DFT results

* orthorhombic CrI₂, sheet, 1-layer slab: PBE+D3(BJ) cleavage energy 0.28 J/m2
* beta-Si₃N₄, substitutional sulfur on the nitrogen site (S_N) (site 2 of 2), 1 in every 24 substituted: PBE lattice constant a 7.732 Å, lattice constant c 2.958 Å, mean distance from the doped site to its 3 nearest neighbours 2.156 Å, change in volume per atom 3.014 %
* rhombohedral intermetallic FePd in R3̄m, substitutional nickel on the iron site (Ni_Fe), 1 in every 16 substituted: PBEsol substitution energy -0.19 eV
* trigonal GaAl₂PAs₂ in P3m1, neutral missing gallium atom (V_Ga), 24-atom simulation cell: HSE06+D3(BJ) (remark: doubtful: the moment doesn't fit the electron count, so bands are partly filled on this k-mesh) calculated widest gap near the Fermi level 0.988 eV, calculated gap between filled and empty levels 0.000 eV, net spin moment of the cell 1.5 μB, largest spin moment on one atom 0.238 μB
* monoclinic K₂Pt₄Se₃S₃ in Cm, neutral lithium at an interstitial site (Liᵢ), 24-atom simulation cell: r²SCAN calculated widest gap near the Fermi level 1.124 eV, calculated gap between filled and empty levels 0.000 eV
* monoclinic SnPbSTe in Cm, (010) face, 8.8-Å-thick slab: r²SCAN ionization potential 4.73 eV
* MnP-type NiSi in Pnma, (001) face, 11.0-Å-thick slab: PBE density of states within about 0.2 eV of the Fermi level 0.374 states/eV per atom
* rhombohedral Bi2Se3 in R-3m, sheet, 2 layers: HSE06@PBE electron affinity 4.94 eV
* tetragonal intermetallic TiCu₆Ga in P4/mmm, substitutional mercury on the gallium site (Hg_Ga), 1 in every 4 substituted: PBE lattice constant a 3.780 Å, lattice constant c 7.332 Å, mean distance from the doped site to its 12 nearest neighbours 2.702 Å, change in volume per atom 1.530 %
* orthorhombic ZrSi₂ (zirconium silicide) in Cmcm, neutral missing silicon atom (V_Si) (next to 2 Si and 6 Zr), 30-atom simulation cell: r²SCAN density of states within about 0.4 eV of the Fermi level 0.239 states/eV per atom
* monoclinic Ag₂CO₃ in P2₁/m: PBE (remark: doubtful: it includes the strain energy of another functional's geometry) formation energy -0.72 eV/atom [experimental value: formation enthalpy -505.8 kJ/mol, or -0.8737 eV/atom (298 K)]
* rhombohedral ordered Hg₀.₅Zn₀.₅S in R3m, (112̄0) face, 8.1-Å-thick slab: PBE mean distance to the nearest neighbour 2.365 Å, distance between the film's outermost nuclei 6.766 Å, shortest distance between two atoms 2.291 Å
* orthorhombic Zr₃Co₂Ni₂Si₅ (zirconium cobalt nickel silicide) in Pmm2, substitutional iron on the cobalt site (Fe_Co) (next to 6 Si and 2 Zr), 1 in every 4 substituted: PBE+rVV10L (remark: doubtful: the average over energy may be far from the value at the Fermi level itself, and can even change the other way) density of states within about 0.4 eV of the Fermi level 0.404 states/eV per atom
* triclinic intermetallic Fe₂Pt₂NiPd in P1: PBEsol (remark: doubtful: it includes the strain energy of another functional's geometry) formation energy -0.09 eV/atom
* monoclinic intermetallic Ni₃In₂Bi₂ in C2/m, (001) face, 5.1-Å-thick slab: PBEsol surface energy 0.52 J/m2
* monoclinic Pb₃Sn₂S₃Se₂ in Cm, neutral antisite tin on the selenium sublattice (Sn_Se) (site 1 of 2), 30-atom host supercell, chemical potentials taken from the elemental phases: PBEsol formation energy 2.28 eV